When AlBP2 (space group No. 160) is calculated with DFT-PBEsol, the lowest optical phonon at the zone centre (negative if imaginary) is 127.9 cm⁻¹, the mean electronic relative permittivity is 9.983 and the long-wavelength refractive index (mean over directions) is 3.160.

When CoNiSi (space group F-43m) is calculated with PET-OMat-S (machine-learned potential), the lowest optical phonon at the zone centre (negative if imaginary) is 232.9 cm⁻¹.

When NbO6ScSr2 (space group No. 15) is calculated with SevenNet-l3i5+D3(BJ) (machine-learned potential), the lowest optical phonon at the zone centre (negative if imaginary) is -69.72 cm⁻¹.

When a sheet of MoS2Se2W (uniaxial Δa/a_0 = +3.2% at fixed transverse dimensions, with a the shortest lattice vector) is calculated with DFT-PBE, the lowest optical phonon at the zone centre (negative if imaginary) is 111.7 cm⁻¹.